Computed values

According to r²SCAN + Kubo-Greenwood on PBEsol geometries, a random distribution of interstitial oxygen in AlNi3 (#221) (2.9 per 100 host sites, ferromagnetic initial configuration, static lattice, directionally averaged) (remark: not checked against measurements; any ferromagnetism of this host is weak, and may not be real; this functional tends to overestimate metals' moments) has a single-spin-channel residual resistivity ρ0 (spin parallel to the initial magnetisation) of 190 micro-ohm cm and a single-spin-channel residual resistivity ρ0 (spin antiparallel to the initial magnetisation) of 140 micro-ohm cm.